Calculations on Cu4HfLi (F-43m) with PET-OMAD-S (machine-learned potential) yield a polycrystalline longitudinal sound velocity of 4.645 km s⁻¹, a vt (polycrystal) of 2.508 km s⁻¹ and a θD from elastic constants of 351.1 K.